DFT results

* BiSb (P63mc): PBEsol computed VBM–CBM gap 0.00 eV
* trigonal ordered NbMoS2.5Se1.5 (P3m1), biaxially strained by +2.4% in the (0001) plane: r2SCAN+D3(BJ) V/N 20.3 Å³ per atom
* zinc-blende CdTe (F-43m): GLLB-SC electron band mass 0.08 m_0 [measured: electron mass = 0.096 m_e (298 K, density-of-states)]
* ZrTe5, freestanding sheet: LDA (remark: doubtful) work function Φ 4.66 eV
* tetragonal KIn2CP (P4mm): PBE V/N 26.3 Å³ per atom
* trigonal ordered AlP0.5Sb0.5 (P3m1): PBEsol (remark: doubtful: the gap is so narrow that the bands may be inverted) electron band mass 0.16 m_0
* tetragonal Mn3Co3GaGe (P4mm), under uniaxial strain of +2% in the [001] direction: PW91 density of electronic states g(E) within roughly 0.2 eV on either side of the Fermi level 0.869 states/eV per atom, DOS spin polarization near EF 5.16 %, largest atomic spin magnetic moment 2.177 μ_B
* rhombohedral ZrVC2 (R-3m): PBE computed VBM–CBM gap 0.00 eV
* rhombohedral Rb4Au7Sn2 (R-3m), +1.5% uniaxial deformation along [0001], cell otherwise fixed: r2SCAN mean nearest-neighbour distance 2.957 Å, d_min(Rb–first shell) 3.650 Å, longest Rb bond length in the first coordination shell 4.478 Å
* Co2CrFe3O8 (R-3m), +1.5% biaxial strain in the (0001) plane: MACE-MPA-0 (machine-learned potential) V/N 11.4 Å³ per atom
* orthorhombic NiSi (Pmmn), under uniaxial strain of -1.5% in the [001] direction: MS2 density of electronic states g(E) within roughly 0.2 eV on either side of the Fermi level 0.256 states/eV per atom, mean Fermi speed 6.026 10⁵ m/s, strain energy 3.267 meV atom⁻¹, tension-positive uniaxial stress -6.459 GPa
* Pb3Sn2S2Se3 (R-3m), +1% biaxial strain in the (10-10) plane: PBE strain energy 1.382 meV atom⁻¹, mean in-plane stress (negative in compression) 0.811 GPa
* trigonal HfZrSnS6 (P3m1): PBE+D3(BJ) reciprocal of the direction-averaged inverse hole effective mass 0.704 m_0
* ZrIn3N4 (Pm-3m): MACE-MPA-0 (machine-learned potential) formation energy per atom -0.11 eV/atom
* Ti3Ta3Al2C4 (P-3m1), +1.6% biaxial strain in the (11-20) plane: optB88-vdW density of electronic states g(E) within roughly 0.4 eV on either side of the Fermi level 0.305 states/eV per atom
* AgAuS (Cmcm): optB88-vdW (remark: doubtful: it relaxed to a cell whose proportions differ from the given one's by over 8%) computed minimum direct band gap 0.294 eV
* WSeTe (P-3m1): r2SCAN+rVV10 (remark: doubtful: it includes the strain energy of another functional's geometry) formation energy per atom -0.28 eV/atom
* rhombohedral ordered LiTa0.5Nb0.5O3 (R-3): LDA electron band mass 0.61 m_0
* marcasite-type OsP2 (Pnnm), +2% uniaxial strain along [100]: HSE06 computed VBM–CBM gap 1.46 eV [measured: unstrained OsP2 (Pnnm): optical gap = 1.2 eV (ceramic, 298 K, approximate, sintered sample, diffuse reflectance)]
* rhombohedral MgSiPAs (R3m), biaxially strained by +3% in the (0001) plane: PBE+D3(BJ) (remark: doubtful) strain energy 9.471 meV atom⁻¹
* hexagonal VWS2Se2 (P-6m2), at 2 GPa: PBE+D3(BJ) unit-cell edge length a 3.186 Å, c-axis lattice parameter 12.03 Å, volumetric mass density 7.173 g/cm³, mean nearest-neighbour distance 2.431 Å, ⟨dNN⟩ (V site, 6-fold coordination) 2.451 Å
* tetragonal HfSn3O8 (P-4m2), at 8 GPa: PET-OMat-S (machine-learned potential) V/N 11.2 Å³ per atom
* monoclinic ordered Ge0.8125Si0.1875 (Cm), -1.5% uniaxial deformation along [010], cell otherwise fixed: PET-OMAD-S (machine-learned potential) strain energy 2.129 meV atom⁻¹, tension-positive uniaxial stress -2.052 GPa
* orthorhombic CdZnGeO4 (Imma), cell parameters taken from CdZnSiO4: PBE+D3(BJ) (remark: doubtful) reciprocal of the direction-averaged inverse hole effective mass 1.530 m_0